Simulation summary

## bare CoSi2(111) slab whose topmost trilayer is Si–Co–Si, Al atom (in CH3Al; bonded to C, and to 3 Si and 3 Co of the surface) of reacted AlHMe2 (split into CH3Al (on Co and Si), H (on Co and Si) and CH3 (on Si)), at a coverage of 0.91/nm²
PBEsol ΔSCF on r2SCAN+rVV10 geometries results
remark: not checked against measurements; other products may be lower
core-level Al 2p3/2 binding-energy shift (relative to Al bonded to H and 2 C in gaseous AlHMe2, after adding the adsorbate-free surface's work function): -1.87 eV

## gas-phase reaction Sc(hmds)3 → Sc(hmds)2 + hmds, hmds: bis(trimethylsilyl)amido
a collision-limit estimate on PBE0-D3(BJ) results
remark: not checked against measurements
log10(k∞,max/s⁻¹) at 200 °C: -28.4
log10(k∞,max/s⁻¹) at 300 °C: -19.5
log10(k∞,max/s⁻¹) at 400 °C: -13.2

## NiAl (Pm-3m), Si diffusion via vacancies, substitutional on the Al site, paired with V_Al
PBEsol on r2SCAN geometries results
remark: not checked against measurements; an upper bound; activation energies built on it missed their lab check
3D migration barrier: 1.94 eV
highest saddle-point energy for solute jumps, relative to the most stable solute–vacancy pair: 1.92 eV

## bare Pt(111) surface, one impact of a neutral 6.8 eV Xe atom, 30° off-normal incidence, aimed along a line 1.38 Å from one top-layer Pt atom and 1.12 Å from another, substrate temperature 0 K
r2SCAN molecular dynamics results
remark: not checked against measurements; one trajectory, not a mean
number of ruptured substrate bonds in the final configuration: 0.00

## reaction Al(CH3CH(CH2)CH3)2(Me-amd)* → Al(CH3CH(CH2)CH3)(Me-amd)* + CH3CH(CH2)CH3* on Al-terminated θ-CuAl2(001), Me-amd: N,N'-dimethylacetamidinate
harmonic transition-state theory on RPBE//rev-vdW-DF2 results
common logarithm of the rate constant of the back reaction in s⁻¹ per site, at 300 °C and unit coverages: 0.8
log10 of the fraction of gas-phase collisions with the surface that lead to reaction at 300 °C: -19.2

## H-phase Ti2AlC
r2SCAN + Boltzmann transport with electron-phonon scattering results
remark: this method missed its lab check
ρa(295 K), phonon-limited: 8.22 μΩ cm
electron-phonon resistivity at 295 K along [001]: 32.1 μΩ cm
phonon-limited electrical resistivity at 295 K from the direction-averaged conductivity: 10.9 μΩ cm
phonon-limited electron mean free path at 295 K, calculated as ρλ divided by the phonon-limited resistivity: 15.3 nm

## InGaZnO4 in the amorphous phase, O atom (bonded to 2 In and 1 Ga; 3.20 Å from the defect) at an O vacancy holding one H (charge -1; as H on metal; the missing O was bonded to 2 Ga and 1 Zn; nearest metals Zn at 1.6 Å, Ga at 1.8 Å, Ga at 1.9 Å, Zn at 3.2 Å and In at 3.3 Å)
HSE06 on r2SCAN geometries results
remark: such values missed their lab check; a learned potential made the glass; it may ionize in a larger cell; metals trap two of the electrons, and in HSE06 such forms are almost never as stable as charge +1; the sign means little, as η is near 1
C_Q (e²qQ/h) of ¹⁷O: 3.95 MHz

## hydroxylated α-cristobalite SiO2(101) with 4.9 single silanols per nm², reaction O-Hf(C5H5)(NMe2)2* + NH3 → O-Hf(NH2)(NMe2)2* + CpH (co-reactant's ligand exchange; following O-H* + HfCp(NMe2)3 → O-Hf(C5H5)(NMe2)2* + HNMe2; the grafted Hf is bonded to one O of the surface), in-plane supercell area 1.63 nm²
transition-state theory on RPBE//r2SCAN+rVV10 results
remark: r2SCAN+rVV10 missed its lab check on barriers; a barrierless path may exist; a higher saddle may lie on the way; the products lie above the transition state
base-10 logarithm of the rate constant (s⁻¹) at 300 °C, with the adsorbed state as the initial state: 2.1
base-10 logarithm of the rate constant (s⁻¹) at 400 °C, with the adsorbed state as the initial state: 3.7